DFT results

| Formula | Symmetry | System | Theory | Remark | Result |
|---|---|---|---|---|---|
| TiSi2 | Fddd, orthorhombic | C54 phase, b < a < c, (001)[100] shear, all other stress components relaxed | r2SCAN meta-GGA | - | relative change in shear-plane spacing at 1.4% shear strain 0.0 %; relative change in shear-plane spacing at 3.5% shear strain 0.0 %; relative change in shear-plane spacing at 7% shear strain 0.0 %; relative change in shear-plane spacing at 10.5% shear strain 0.1 %; relative change in shear-plane spacing at 14% shear strain 0.4 %; relative change in shear-plane spacing at 17.5% shear strain 0.9 % |
| amorphous indium gallium zinc oxide with an atomic ratio of In:Ga:Zn = 1:4:1 | - | In atom (bonded to 6 O; 3.81 Å from the defect) at an O vacancy holding two H (charge +2; as one H on metal and a hydroxyl; the missing O was bonded to 1 In and 2 Ga; nearest metals Ga at 1.6 Å, Ga at 2.0 Å, In at 2.6 Å, Ga at 3.2 Å and Ga at 3.3 Å) | r2SCAN meta-GGA | not checked against measurements; a learned potential made the glass; without the cell's charged background, about 0.2 eV higher per unit of positive charge; with the core hole its sign may differ | initial-state In 1s core-level binding energy shift relative to the In average in the defect-free film 0.03 eV; initial-state In 1s core-level binding energy shift relative to the same atom in the defect-free structure 0.08 eV |
| gaseous Hdmpd | - | name: 2,4-dimethyl-1,3-pentadiene | PBE0-D3(BJ)//ωB97X-D3(BJ) | - | vertical IE 8.17 eV; adiabatic ionization energy (AIE) 7.67 eV |
| wurtzite AlN with La on 8.33% of the cation sites | - | (0001) film at +2% biaxial strain, one quasi-random Al44La4N48 cell, uniform polarization reversal through the layered hexagonal structure | DFT (PBEsol) | not checked against measurements | transition-state energy for polarization switching, relative to the initial polar state 283.5 meV per formula unit; end-point energy difference of the switching path (final minus initial) at fixed dopant arrangement 0.9 meV per formula unit; c-axis spontaneous polarization, half the polarization change on switching 116.2 μC/cm2 |
| ionizing collision of an electron with a free WSCl molecule producing WS + Cl⁺ + 2e | - | - | PBE0-D3(BJ)//ωB97X-D3(BJ) | not checked against measurements; a ground state's spin is unsure | thermochemical threshold at 0 K 17.90 eV |
| gas-phase reaction Ti(N(CH3)2)4 → TiH(N(CH3)2)3 + CH3NCH2 | - | - | transition-state theory on CCSD(T)//PBE0-D3(BJ) with Lindemann falloff | the same calculation in ωB97M-V missed its lab check on main-group rates | log10 of the rate constant in s⁻¹ at 300 °C in 100 Pa of N2 -5.0 |
| gaseous Ag(OH) | - | name: hydroxosilver | B2GP-PLYP-D3(BJ)//ωB97X-D3(BJ) | not checked against measurements | vertical IE 9.21 eV; adiabatic ionization energy (AIE) 8.93 eV; electron affinity at the fixed neutral geometry 1.03 eV; adiabatic electron affinity (AEA) 1.12 eV; VDE of the anion 1.19 eV |
| ring-to-chain isomerization of adsorbed C6 on Si-terminated NiSi2(111) | - | chain-C6: a chain of bare carbon atoms, ring-C6: a ring of bare carbon atoms | rev-vdW-DF2 | not checked against measurements; the surface itself rearranges | energy of reaction with all species adsorbed separately -1.74 eV |
| gas-phase dissociative ionization e⁻ + Mo(PMe3) → Mo⁺ + PMe3 + 2 e⁻ | - | - | CCSD(T)//ωB97X-D3(BJ) | not checked against measurements; a ground state's spin is unsure | thermochemical threshold at 0 K 7.51 eV |
| amorphous Si2N2O surface model with NH2, OH and NH groups at respective areal densities of 1.7, 3.4 and 3.4 nm⁻² | - | HfCl4 adsorbed on a full inhibitor layer of (dimethylamino)trimethylsilane (bound by SiMe3(NMe2) + H* → SiC3H9* + C2H7N; 2.5 per nm²), A = 1.18 nm² per cell | HSE06-D3(BJ)//r2SCAN+rVV10 | not checked against measurements; one patch of a glass that a learned potential made; the slab has a lower form | adsorption energy of the intact molecule, negative when bound -0.68 eV |
| amorphous In-Zn oxide (In:Zn = 1:3) | - | O atom (of a hydroxyl; neighbours Zn at 1.98 Å (which has 4 O), In at 2.28 Å (5 O); H at 0.987 Å; 0.99 Å from the defect) at interstitial H (charge +1; as a hydroxyl; nearest metals Zn at 2.3 Å, In at 2.7 Å, Zn at 2.7 Å, Zn at 2.8 Å and In at 2.8 Å) | HSE06 on r2SCAN geometries | such values missed their lab check; a learned potential made the glass | nuclear quadrupole coupling constant C_Q of ¹⁷O -4.94 MHz; η (EFG) 0.30 |
| gas-phase reaction CH3C(CH2)NH2 → CH2CCH2 + NH3 | - | - | r2SCAN-D4//PBE0-D3(BJ) | not checked against measurements | reaction enthalpy at 298 K 133.5 kJ mol⁻¹ |
| the reaction BH3* → BH2* + H* on Ru(0001) precovered with 2.5 acac per nm² | - | 1.59 nm² cell, acac: acetylacetonate | RPBE//rev-vdW-DF2 | the clean surface's cell may differ in width | ETS(covered) − ETS(clean), both relative to the gas phase 0.08 eV |
| 3C-SiC | F-43m, cubic | C-site Ga, charge state -1, free-carrier scattering neglected | HSE06 (partly with r2SCAN force constants) + T-matrix and Boltzmann transport | the same calculation in r2SCAN missed its lab check on dopants that give free carriers; the defect's scattering is probably a little low; may not be converged in the phonon mesh | defect concentration giving ΔκL/κL,0 = −10% at 300 K 1.9e+18 per cm³; defect concentration giving ΔκL/κL,0 = −50% at 300 K 4.8e+19 per cm³ |
| ordered Hf0.5Zr0.5O2 | Pc, monoclinic | Al–vacancy complex (Al_Hf–V_O), polar orthorhombic phase, Hf and Zr in alternate (001) planes, charge +2, spin 1/2, on the O site with 2 Hf and 2 Zr at a mean 2.19 Å, about C1 symmetry, nucleus: Al with 6 O at 1.91 to 1.96 Å, part of the defect, 1.94 Å from the atom with the most spin | HSE06 hybrid DFT | - | ²⁷Al CQ 2.99 MHz; quadrupole asymmetry parameter 0.21; Voronoi spin population of the atom -0.009 electrons; integrated s spin density inside the atomic PAW sphere -0.003 electrons; PAW-sphere p spin population of the atom -0.004 electrons; integrated d spin density inside the atomic PAW sphere -0.001 electrons |
| amorphous HfO2 with no terminating surface groups | - | reaction SiMe3(NMe2) → SiMe3* + NMe2* (SiMe3(NMe2) = (dimethylamino)trimethylsilane), A = 1.19 nm² per cell | r2SCAN+rVV10 | not checked against measurements; one patch of a glass that a learned potential made | E(adsorbed products) − E(separated reactants), with the surface annealed -2.64 eV |
| intermediate in the aqueous cleavage of the Si-H bond of Si(OSiH3)(SiH3)(OH)-H (a cluster model of silicon with oxygen) by HF | - | 3 further explicit waters, etchant at 1 mol/L, associative path; at this point: adduct | B3LYP-D4/C-PCM | - | distance between the central Si and the leaving H 1.476 angstrom; d(Si–F) of the new bond 1.698 angstrom; new bond–leaving group bond angle 96 deg |
| zinc-blende BAs | - | interstitial H atom, 1 × 10²⁰ cm⁻³ neutral defects, each with 1 unpaired spin, at 300 K within the RTA | HSE06 (partly with r2SCAN force constants) + T-matrix and Boltzmann transport | the same calculation in r2SCAN missed its lab check; leaves out scattering by the defect's spin or reorientation; from a small supercell, whose images affect the defect strongly; rough, as an atom is too loosely held to be harmonic | frequency up to which the spectral thermal conductivity integrates to 50% of κ_lat 4.4 THz; phonon mean free path Λ corresponding to a normalized cumulative thermal conductivity of 50% 220 nm |
| TaN | Fm-3m | in shear on (111) along [11-2], other stresses relaxed | r2SCAN meta-GGA | in r2SCAN the structure is unstable, or nearly so, even before it's strained | length of the most stretched Ta–N bond at 0% shear strain 2.198 angstrom; length of the most stretched Ta–N bond at 1.4% shear strain 2.201 angstrom; length of the most stretched Ta–N bond at 3.5% shear strain 2.206 angstrom; length of the most stretched Ta–N bond at 7% shear strain 2.217 angstrom; length of the most stretched Ta–N bond at 8.8% shear strain 2.225 angstrom; length of the most stretched Ta–N bond at 9.6% shear strain 2.228 angstrom |
| hydroxylated (0001) surface of α-Al2O3 with a bridging OH density of 15.3 nm⁻² | - | F atom (bonded to 2 Al of the surface) of reacted PF5 (split into F4HOP (with OH from the slab, with no bond to the surface) and F (on Al)), adsorption density 0.73 nm⁻² | r2SCAN ΔSCF on r2SCAN+rVV10 geometries | not checked against measurements; other products may be lower | F 1s BE shift (ref. average of the inequivalent P-bonded F atoms in PF5 gas) -5.33 eV; initial-state part of the F 1s shift (relative to F bonded to P in gaseous PF5, the mean over its unlike such atoms) -3.56 eV; final-state (screening) part of the F 1s shift (relative to F bonded to P in gaseous PF5, the mean over its unlike such atoms) -1.77 eV |
| grain-boundary H in fcc Cu (Σ13 symmetric tilt, plane (431), axis [-111]) | - | interstitial dopant, areal concentration 3.07×10¹⁸ m⁻² | LAK + Landauer transport | the same calculation in r2SCAN missed its lab check on pure metals' clean boundaries; the solute changed the boundary's structure; may not be converged | ΔRA relative to the clean boundary 0.083 fΩ m²; specific resistance 0.229 fΩ m²; 1 − T̄ (T̄ = mean electron transmission probability) 20.9 %; Landauer conductance divided by cross-sectional area 0.9128 ×10¹⁵ S/m² |
| Co3O4 | Fd-3m, cubic | - | rev-vdW-DF2 | open d shells are described poorly without a U; on a k-mesh that can miss the band edges | calculated band gap 0.44 eV |
| CsCl-type CaPd | Pm-3m | r2SCAN structure | LAK + Boltzmann transport with a constant mean free path | the same calculation in r2SCAN missed its lab check | Hall carrier concentration nH at 295 K (from the magnitude of the mean RH) 5.48 ×10²² cm⁻³; Hall mobility at 295 K divided by the mean free path in nm 0.696 cm²/(V s) |
| W(110) (clean surface) | - | O atom (bonded to C, and to 2 W of the surface) of intact adsorbed CO2, adsorption density 0.88 nm⁻² | r2SCAN ΔSCF on r2SCAN+rVV10 geometries | not checked against measurements; at best metastable, as a reacted form is lower | BE(O 1s) + Φ(adsorbate-free surface) − BE(O 1s, O bonded to C in CO2 gas) -5.24 eV; initial-state O 1s chemical shift referenced to C-bonded O in the free CO2 molecule, after adding the surface's pre-adsorption work function -0.28 eV; final-state contribution to the O 1s core-level shift relative to O bonded to C in gas-phase CO2, with the work function of the adsorbate-free surface added -4.96 eV |
| ionizing collision of an electron with a free BHI2 molecule producing BHI + I⁺ + 2e | - | - | ωB97M-V//ωB97X-D3(BJ) | not checked against measurements | thermochemical threshold at 0 K 13.84 eV |
| gas-phase dissociative electron attachment e⁻ + AlH2Et → AlH2 + C2H5⁻ | - | - | r2SCAN-D4//ωB97X-D3(BJ) | not checked against measurements | thermochemical threshold at 0 K 3.37 eV |
| monoclinic ZrO2 | P21/c, monoclinic | O interstitial, ground-state structure at each charge state q | r2SCAN meta-GGA | not checked against measurements | (2+/0) thermodynamic transition level above the valence band edge 0.23 eV; pressure coefficient of ε(+2/0) − EV 0 meV/GPa; pressure coefficient of EC − ε(+2/0) 1 meV/GPa |
| gas-phase formation of IrI(CO)3 and CH3CHCH2 from Ir(CH2CHCH2)(CO)3 and HI by protonolysis | - | - | r2SCAN-D4//ωB97X-D3(BJ) | the same calculation in ωB97M-V missed its lab check on activation energies; part of the path wasn't followed, so the barrier may be higher | ΔH‡ (298 K, singlet path, vs. separated reactants) 6.6 kJ mol⁻¹ |
| amorphous oxide of In and Ga in the atomic ratio 1:5 | - | O atom (bonded to 3 Ga; 3.98 Å from the defect) at interstitial H (charge -1; as H on metal; nearest metals Ga at 1.5 Å, Ga at 2.5 Å, In at 2.5 Å, Ga at 3.0 Å and Ga at 3.2 Å) | HSE06 on r2SCAN geometries | such values missed their lab check; a learned potential made the glass; usually not the lowest form at this charge; includes a lasting rearrangement of the glass | nuclear quadrupole coupling constant C_Q of ¹⁷O 6.67 MHz |
| the gas-phase dissociation IrHF → IrF + H | - | - | r2SCAN-D4//ωB97X-D3(BJ) | not checked against measurements; includes a large, rough spin-orbit shift; a ground state's spin is unsure | BDE at 0 K 2.87 eV |
| complex formation equilibrium C3H4N2 + [Mn(H2O)6]²⁺ ⇌ [Mn(C3H4N2)(H2O)5]²⁺ + H2O in aqueous medium | - | ligand, in any protonation state: imidazole | LC-ωPBE-D3(BJ)/SMD//B3LYP-D4 with no outer waters | the same calculation in ωB97M-V/SMD missed its lab check; the method's mean absolute error on like measurements is 8.8 log units | log10 of the complex formation constant at 25 °C 2.9 |
| a-SiO2 with a surface OH coverage of 4.1 per nm² | - | reaction O-H* + Ru(tmm)(CO)3 → O-Ru(CO)3(tmm·H)* (Ru(tmm)(CO)3 = tricarbonyl(trimethylenemethane)ruthenium), in-plane cell area 1.45 nm², pressure of the gas 10 Pa | transition-state theory on rev-vdW-DF2//r2SCAN+rVV10 | this method missed its lab check on sticking probabilities; one patch of a glass that a learned potential made; the reference surface relaxed to a lower form; the slab has a lower form | Arrhenius Ea of the reaction from the adsorbed state at 250 °C 0.85 eV; log k (base 10, k in s⁻¹) for the surface reaction from the adsorbed state at 250 °C 3.8; log10 of the rate constant of the reverse reaction in s⁻¹ at 250 °C 2.4; log10 of forward reaction events per site per second at 250 °C, disregarding the reverse reaction -3.7 |